{"compound": "a single Cu adatom on Rh(111) under 1.5% of biaxial compression", "method": "r2SCAN+rVV10", "remark": "this method missed its lab check on metal adatoms; the slab's magnetism may be an artefact", "adsorption energy from the free atom (negative if bound) [eV]": -3.437}
{"compound": "La3TiBi5", "space_group": "P63/mcm", "system": "structure optimized with r2SCAN", "method": "PBEsol", "remark": "without dispersion, so weakly bound layers or chains may lie too far apart", "ballistic conductance per area (across the (0001) plane) [×10¹⁵ S/m²]": 0.292, "ballistic conductance per area (across the (10-10) plane) [×10¹⁵ S/m²]": 0.125, "ballistic conductance per area (across the (11-20) plane) [×10¹⁵ S/m²]": 0.126, "ballistic conductance per area (across the (10-11) plane) [×10¹⁵ S/m²]": 0.259}
{"compound": "atomic F adsorbed on α-cristobalite SiO2(101) with 4.9 Cl per nm²", "system": "coverage 0.61 per nm², reacted: on 1 Si, Cl came loose from the slab, and in the surface 1 Si-Cl bond opened", "method": "HSE06-D3//r2SCAN+rVV10", "remark": "not checked against measurements; other products may be lower", "reactive adsorption energy from the gas (negative if exothermic) [eV]": -2.12}
{"compound": "gas-phase reaction InMe2(StBu) → InMe2(SH) + Me2C=CH2", "method": "CCSD(T)//PBE0-D3(BJ)", "remark": "not checked against measurements", "activation enthalpy at 298 K (one step) [kJ/mol]": 248.5}
{"compound": "pristine W(110)", "system": "reaction HfCp(NMe2)3 → C11H22HfN3* + H* (by C-H scission; HfCp(NMe2)3 = (cyclopentadienyl)tris(dimethylamido)hafnium) at a full inhibitor layer of bis(dimethylamino)dimethylsilane (bound by SiMe2(NMe2)2 → SiC4H12N* + C2H6N*; 1.3 per nm²), less one molecule per cell,, slab cell with a surface area of 1.48 nm²", "method": "r2SCAN+rVV10", "remark": "an unconfirmed saddle", "reacting C-H distance at the transition state [Å]": 1.53, "reacting H-W distance at the transition state [Å]": 1.83, "reacting C-W distance at the transition state [Å]": 3.58}
{"compound": "Ge–Si bond oxidation in GeH(SiH3)2-SiH3 (SiGe cluster model) by aqueous H2O2", "system": "1 M etchant, 3 extra explicit solvent waters, competing path to the lowest found, oxidation in multiple steps", "method": "ωB97M-V/SMD//B3LYP-D4", "remark": "this method missed its lab check; ωB97M-V's barriers for Ge and SiGe are far above those from measured etch rates", "Gibbs energy barrier at 25 °C (largest rise from the reactants or any minimum reached first) [kJ/mol]": 134.2}
{"compound": "indium zinc oxide (amorphous, 2 In per 1 Zn)", "system": "O atom (of those within 4 Å) whose 1s level changes most at an O vacancy (charge +2)", "method": "LAK ΔSCF on r2SCAN geometries", "remark": "not checked against measurements; a learned potential made the glass; without the cell's charged background, about 0.2 eV higher per unit of positive charge; some sites include a lasting rearrangement of the glass", "core-level O 1s binding-energy shift (relative to its element's mean in the defect-free film, mean over 8 sites) [eV]": 0.42, "core-level O 1s binding-energy shift (relative to its element's mean in the defect-free film, lowest of 8 sites) [eV]": 0.05, "core-level O 1s binding-energy shift (relative to its element's mean in the defect-free film, highest of 8 sites) [eV]": 1.08, "core-level O 1s binding-energy shift (relative to its element's mean in the defect-free film, mean over the 3 sites where it's bonded to 3 In and 1 Zn) [eV]": 0.32, "core-level O 1s binding-energy shift (relative to its element's mean in the defect-free film, mean over the 3 sites where it's bonded to 4 In) [eV]": 0.65}
{"compound": "layered hexagonal AlN doped with 16.7 cat% Sc, held flat", "system": "in-plane lattice fixed to that of wurtzite (0001) at +2% biaxial strain, one Al40Sc8N48 special quasirandom structure", "method": "r2SCAN", "remark": "not checked against measurements", "lattice constant a [Å]": 3.247, "lattice constant c [Å]": 4.363}